DFT results

Within r²SCAN, a-HfO2 with a CrSc metal gate (remark: a learned potential made the glass) is found to have an electrode work function (WF) after interface cleavage of 3.16 eV and an unrelaxed W_sep of 3.58 J/m².

Within r²SCAN, a-HfO2 with a Cr3Ir metal gate (remark: a learned potential made the glass) is found to have an electrode work function (WF) after interface cleavage of 4.21 eV and an unrelaxed W_sep of 3.00 J/m².